First-principles data

PBEsol predicts that a neutral Sr-on-Ca antisite defect in SrCaAuSi3 in Fmmm, No. 69 (24 atoms per supercell, pure elements as reference) has an E_f of 0.02 eV.
r2SCAN+D3(BJ) gives a sheet of Bi2Te3-type In2Te3 in R-3m (1 layer) an average nearest-neighbour interatomic distance of 2.923 Å, a thickness excluding van der Waals radii of 6.995 Å and a lattice parameter along the a axis of 4.227 Å.